[HSE06] a C dangling bond (backed by three Si) near the interface of SiO2 on the polar faces of 4H-SiC (model 4), 1.0 Å into the 4H-SiC from interface 2, the C face, (000-1), of 4H-SiC against SiO2 (remark: one site in one model): net spin moment (charge state +1) = 0.00 μB, length of the C atom's shortest bond, to Si (charge state +1) = 1.847 Å, intrinsic atomic orbital (IAO) charge of the C atom (charge state +1) = -0.60 e
[HSE06] a Si dangling bond (backed by three O) with added F near the interface of SiO2 on Si(001) (model 4), 3.8 Å into the amorphous SiO2 from interface 1 (remark: one site in one model): net spin moment (charge state 0) = 0.00 μB, length of the F atom's shortest bond, to Si (charge state 0) = 1.568 Å, intrinsic atomic orbital (IAO) charge of the F atom (charge state 0) = -0.53 e
[HSE06] N-for-O substitution with extra H near the interface of a-SiO2 capping a-InGaZnO4 (model 2), 1.5 Å into the amorphous InGaZnO4 from interface 1 (remark: one site in one model; the passivant doesn't stay bonded at the defect): net spin moment (charge state +1) = 1 μB, largest Hirshfeld spin of one atom, on N (charge state +1) = 0.82 μB
[HSE06] oxygen vacancy (V_O) close to the interface between amorphous Al2O3 and amorphous InGaZnO4, 6.4 Å into the amorphous InGaZnO4 from interface 1, at a site bonded to 2 In + 2 Zn (remark: one site in one model): net spin moment (charge state +1) = 1 μB, shortest distance across the vacancy, Zn-In (charge state +1) = 3.16 Å, largest Hirshfeld spin of one atom, on In (charge state +1) = 0.16 μB
[RPBE-D3(0) on r2SCAN+rVV10 geometries] one O2 molecule on free-standing monolayer 1H-WS2 with two S vacancies, one in each face and as close as they can be, in its physisorption well (remark: the molecule can also react with the sheet): net spin moment = 2 μB
[HSE06] interstitial vanadium inside the layer in free-standing monolayer 2H-MoTe2 (remark: the spin is unsure; such sites, shapes and spins missed their lab check): net spin moment (charge -1) = 2 μB
[HSE06] Nb_Ti in free-standing monolayer TiS3 (remark: such sites, shapes and spins missed their lab check): net spin moment (charge -1) = 0.0 μB, distance from the Nb atom to its nearest neighbour, S (charge -1) = 2.48 Å
[HSE06] Si monovacancy near the interface between HfO2 and Si(001), 3.1 Å into the Si from interface 1, the upper (001) face of Si against HfO2, at a site bonded to 4 Si (remark: one site in one model): net spin moment (charge state -1) = 1 μB, shortest distance across the vacancy, Si-Si (charge state -1) = 2.62 Å, largest Hirshfeld spin of one atom, on Si (charge state -1) = 0.41 μB
[HSE06] a Si dangling bond (backed by two Si and one O) near the interface of HfSiO4 on Si(001), 0.6 Å into the Si from interface 2, the lower (001) face of Si against HfSiO4 (remark: one site in one model): net spin moment (charge state -1) = 0.00 μB, length of the Si atom's shortest bond, to O (charge state -1) = 1.706 Å, intrinsic atomic orbital (IAO) charge of the Si atom (charge state -1) = 0.17 e
[HSE06] vanadium on S's site in free-standing monolayer 2H-MoS2 (remark: may be a broken-symmetry spin state; such sites, shapes and spins missed their lab check): net spin moment (charge +1) = 2 μB, net spin moment (charge 0) = 1 μB, net spin moment (charge -1) = 2 μB
[HSE06] an O vacancy with added 2 H near the interface of amorphous HfO2 on amorphous InGa3Zn2O8, 0.2 Å into the amorphous HfO2 from interface 1 (remark: one site in one model): net spin moment (charge state 0) = 0.00 μB
[HSE06] oxygen vacancy (V_O) close to the interface between amorphous Al2O3 and amorphous InGa3Zn2O8, 0.7 Å into the amorphous Al2O3 from interface 1, at a site bonded to 3 Al (remark: one site in one model): net spin moment (charge state 0) = 0.00 μB, shortest distance across the vacancy, Al-Al (charge state 0) = 2.90 Å